Computed values

Compound  Case  Functional  Remark  Result
non-crystalline Ga-Zn oxide of metal composition Ga:Zn = 2:1  Ga atom (neighbours O at 1.90, 1.95, 1.95 and 2.01 Å; H at 1.59 Å; nearest metal Ga at 2.92 Å; 1.59 Å from the defect) at interstitial H (charge -1; as H on metal; nearest metals Ga at 1.6 Å, Zn at 2.5 Å, Zn at 3.0 Å, Zn at 3.1 Å and Zn at 3.2 Å)  HSE06 on r2SCAN geometries  such values missed their lab check; a learned potential made the glass; usually not the lowest form at this charge  quadrupole coupling C_Q of ⁷¹Ga 16.9 MHz; field-gradient asymmetry η 0.52
amorphous 1:4:1 indium-gallium-zinc oxide  Ga atom (bonded to 5 O at 1.87 to 1.95 Å), quenched structure 4, no defects  HSE06 on r2SCAN geometries  such values missed their lab check; a learned potential made the glass  quadrupole coupling C_Q of ⁷¹Ga 24.1 MHz
non-crystalline In-Ga oxide of metal composition In:Ga = 1:2  Ga atom (bonded to 5 O; 3.33 Å from the defect) at interstitial H (charge +1; as a hydroxyl; nearest metals Ga at 2.4 Å, Ga at 2.5 Å, In at 3.0 Å, Ga at 3.2 Å and Ga at 3.3 Å)  LAK on r2SCAN geometries  such values missed their lab check; a learned potential made the glass; includes a lasting rearrangement of the glass  quadrupole coupling C_Q of ⁷¹Ga 17.1 MHz
amorphous 1:2:1 indium-gallium-zinc oxide  Ga atom (neighbours O at 1.87, 1.87, 1.89, 2.01 and 2.16 Å; nearest metal Zn at 2.83 Å; 2.48 Å from the defect) at an O vacancy (charge +2; the missing O was bonded to 2 Ga and 1 Zn; nearest metals Ga at 2.5 Å, Zn at 2.7 Å, Ga at 2.7 Å, Ga at 2.9 Å and Ga at 3.1 Å)  HSE06 on r2SCAN geometries  such values missed their lab check; a learned potential made the glass  quadrupole coupling C_Q of ⁷¹Ga 33.1 MHz; field-gradient asymmetry η 0.70
amorphous In-Ga-Zn oxide (In:Ga:Zn = 2:3:1)  Ga atom (bonded to 5 O at 1.82 to 2.23 Å), defect-free, quenched sample 6  DFT (r2SCAN)  such values missed their lab check; a learned potential made the glass  quadrupole coupling C_Q of ⁷¹Ga 16.9 MHz; field-gradient asymmetry η 0.56
non-crystalline Ga-Zn oxide of metal composition Ga:Zn = 5:1  Ga atom (bonded to 4 O; 3.96 Å from the defect) at interstitial H (charge -1; as H on metal; nearest metals Zn at 1.6 Å, Ga at 1.7 Å, Ga at 3.0 Å, Ga at 3.1 Å and Ga at 3.6 Å)  DFT (r2SCAN)  such values missed their lab check; a learned potential made the glass; usually not the lowest form at this charge  quadrupole coupling C_Q of ⁷¹Ga -22.7 MHz; field-gradient asymmetry η 0.73
non-crystalline InGaZnO₄  Ga atom (bonded to 5 O; to 6 O without the defect; 2.34 Å from the defect) at an O vacancy holding one H (charge -1; as H on metal; the missing O was bonded to 2 In, 1 Ga and 1 Zn; nearest metals In at 1.8 Å, Zn at 1.9 Å, Ga at 2.3 Å, In at 2.6 Å and Zn at 3.0 Å)  LAK on r2SCAN geometries  such values missed their lab check; a learned potential made the glass; it may ionize in a larger cell; metals trap two of the electrons, and in HSE06 such forms are almost never as stable as charge +1  quadrupole coupling C_Q of ⁷¹Ga 22.5 MHz
amorphous In-Ga-Zn oxide (In:Ga:Zn = 1:3:6)  Ga atom (bonded to 4 O; 3.49 Å from the defect) at an O vacancy (charge 0; the missing O was bonded to 1 Ga and 3 Zn; nearest metals Zn at 1.5 Å, Ga at 1.6 Å, Zn at 2.0 Å, Zn at 2.7 Å and Zn at 3.5 Å)  DFT (r2SCAN)  such values missed their lab check; a learned potential made the glass  quadrupole coupling C_Q of ⁷¹Ga 13.7 MHz; field-gradient asymmetry η 0.60
non-crystalline Ga₂O₃  Ga atom (bonded to 5 O at 1.90 to 2.10 Å), quenched structure 7, no defects  HSE06 on r2SCAN geometries  such values missed their lab check; a learned potential made the glass  quadrupole coupling C_Q of ⁷¹Ga 19.4 MHz
non-crystalline Ga-Zn oxide of metal composition Ga:Zn = 1:5  Ga atom (bonded to 4 O; 3.93 Å from the defect) at an O vacancy holding one H (charge -1; as H on metal; the missing O was bonded to 4 Zn; nearest metals Zn at 1.9 Å, Zn at 2.0 Å, Zn at 2.1 Å, Zn at 2.2 Å and Zn at 3.4 Å)  LAK on r2SCAN geometries  such values missed their lab check; a learned potential made the glass; it may ionize in a larger cell; metals trap two of the electrons, and in HSE06 such forms are almost never as stable as charge +1  quadrupole coupling C_Q of ⁷¹Ga 12.7 MHz
amorphous 2:1:3 indium-gallium-zinc oxide  Ga atom (bonded to 4 O at 1.81 to 1.88 Å), quenched structure 7, no defects  DFT (r2SCAN)  such values missed their lab check; a learned potential made the glass  quadrupole coupling C_Q of ⁷¹Ga -15.5 MHz; field-gradient asymmetry η 0.76
amorphous 3:2:1 indium-gallium-zinc oxide  Ga atom (neighbours O at 1.83, 1.88 and 1.89 Å; H at 1.64 Å; nearest metal In at 3.08 Å; 1.64 Å from the defect) at an O vacancy holding two H (charge +2; as one H on metal and a hydroxyl; the missing O was bonded to 2 In and 2 Ga; nearest metals Ga at 1.7 Å, In at 2.3 Å, In at 2.4 Å, Ga at 2.6 Å and In at 3.5 Å)  HSE06 on r2SCAN geometries  such values missed their lab check; a learned potential made the glass  quadrupole coupling C_Q of ⁷¹Ga -19.0 MHz; field-gradient asymmetry η 0.58
non-crystalline Ga-Zn oxide of metal composition Ga:Zn = 1:2  Ga atom (with a share of the trapped electrons; neighbours O at 1.88, 1.95 and 1.97 Å; nearest metal Zn at 2.40 Å; 5.83 Å from the defect) at interstitial H (charge -1; as a hydroxyl; nearest metals Zn at 2.2 Å, Zn at 2.4 Å, Zn at 2.5 Å, Zn at 2.6 Å and Zn at 2.7 Å)  LAK on r2SCAN geometries  such values missed their lab check; a learned potential made the glass; metals trap two of the electrons, and in HSE06 such forms are almost never as stable as charge +1; includes a lasting rearrangement of the glass  quadrupole coupling C_Q of ⁷¹Ga -32.5 MHz; field-gradient asymmetry η 0.49
non-crystalline In-Ga oxide of metal composition In:Ga = 1:5  Ga atom (bonded to 5 O; 3.88 Å from the defect) (the lower in coupling of 2 such) at an O vacancy (charge 0; the missing O was bonded to 3 Ga; nearest metals Ga at 1.4 Å, Ga at 1.6 Å, Ga at 2.8 Å, Ga at 3.2 Å and Ga at 3.4 Å)  DFT (r2SCAN)  such values missed their lab check; a learned potential made the glass  quadrupole coupling C_Q of ⁷¹Ga 6.8 MHz; field-gradient asymmetry η 0.40
amorphous In-Ga-Zn oxide (In:Ga:Zn = 5:1:3)  Ga atom (bonded to 4 O; 3.70 Å from the defect) at an O vacancy with one H 2.4 Å away (charge -1; as H on metal; the missing O was bonded to 2 In, 1 Ga and 1 Zn; the metals nearest to the vacant site are In at 1.5 Å, In at 1.8 Å, Zn at 2.6 Å, Ga at 2.9 Å and Zn at 3.7 Å)  DFT (r2SCAN)  such values missed their lab check; a learned potential made the glass; it may ionize in a larger cell; metals trap two of the electrons, and in HSE06 such forms are almost never as stable as charge +1  quadrupole coupling C_Q of ⁷¹Ga -8.7 MHz; field-gradient asymmetry η 0.39
amorphous In-Ga-Zn oxide (In:Ga:Zn = 1:3:2)  Ga atom (bonded to 4 O at 1.83 to 1.85 Å) (the higher in coupling of 2 such), defect-free, quenched sample 8  DFT (r2SCAN)  such values missed their lab check; a learned potential made the glass  quadrupole coupling C_Q of ⁷¹Ga 21.4 MHz; field-gradient asymmetry η 0.42
amorphous 1:1:4 indium-gallium-zinc oxide  Ga atom (bonded to 5 O; 3.70 Å from the defect) at interstitial H (charge -1; as H on metal; nearest metals Zn at 1.8 Å, Ga at 1.8 Å, Zn at 2.2 Å, Zn at 2.5 Å and Zn at 2.7 Å)  HSE06 on r2SCAN geometries  such values missed their lab check; a learned potential made the glass; usually not the lowest form at this charge  quadrupole coupling C_Q of ⁷¹Ga -10.7 MHz
non-crystalline Ga-Zn oxide of metal composition Ga:Zn = 1:1  Ga atom (bonded to 4 O; 3.97 Å from the defect) at an O vacancy (charge 0; the missing O was bonded to 1 Ga and 2 Zn; nearest metals Ga at 1.4 Å, Zn at 1.5 Å, Zn at 1.8 Å, Ga at 3.3 Å and Ga at 3.4 Å)  HSE06 on r2SCAN geometries  such values missed their lab check; a learned potential made the glass; the sign means little, as η is near 1  quadrupole coupling C_Q of ⁷¹Ga 13.5 MHz
amorphous In-Ga oxide (In:Ga = 2:1)  Ga atom (bonded to 5 O at 1.87 to 2.04 Å), defect-free, quenched sample 6  DFT (r2SCAN)  such values missed their lab check; a learned potential made the glass  quadrupole coupling C_Q of ⁷¹Ga 9.3 MHz; field-gradient asymmetry η 0.85
amorphous 4:2:3 indium-gallium-zinc oxide  Ga atom (bonded to 5 O; 3.75 Å from the defect) at an O vacancy with one H 3.5 Å away (charge -1; as H on metal; the missing O was bonded to 3 In and 1 Zn; the metals nearest to the vacant site are In at 1.9 Å, In at 2.2 Å, In at 2.2 Å, In at 2.4 Å and Zn at 2.9 Å)  HSE06 on r2SCAN geometries  such values missed their lab check; a learned potential made the glass; it may ionize in a larger cell; metals trap two of the electrons, and in HSE06 such forms are almost never as stable as charge +1  quadrupole coupling C_Q of ⁷¹Ga 22.7 MHz
amorphous 3:1:1 indium-gallium-zinc oxide  Ga atom (bonded to 5 O; 3.82 Å from the defect) at an O vacancy holding two H (charge 0; as two H on metals; the missing O was bonded to 1 In and 2 Ga; nearest metals Ga at 2.0 Å, Ga at 2.2 Å, In at 2.7 Å, In at 3.4 Å and In at 3.6 Å)  DFT (r2SCAN)  such values missed their lab check; a learned potential made the glass; the sign means little, as η is near 1  quadrupole coupling C_Q of ⁷¹Ga 17.6 MHz; field-gradient asymmetry η 0.91